Computed values

r2SCAN, from the optical spectrum predicts that tetragonal palladium monotelluride (space group P4/nmm) has a plasma frequency ωp of the free electrons of 5.01 eV.
HSE gives tetragonal tungstic oxide (space group P4/nmm) a formation energy from the elements of -2.12 eV per atom. Experiment gives WO3 (yellow, P21/c) a formation enthalpy of -840 kJ/mol (298 K).
r²SCAN predicts that tetragonal ReAlGe (space group I4mm) has a ρ_calc of 11.14 g/cc and a cohesive energy per atom of 5.22 eV per atom.
PBEsol with the coupling to phonons gives CsCl-type MgRh an electronic specific heat coefficient γ of 2.73 mJ/(mol K²).